DFT results

Crystal; Theory; Remark; Charge on V in the first product from Hirshfeld population analysis [e]
V(N(CH3)2)4(g) + H(g) → V(CH3NCH2)(N(CH3)2)3(g) + H2(g); ωB97X-D3(BJ); a ground state's spin is unsure; 0.36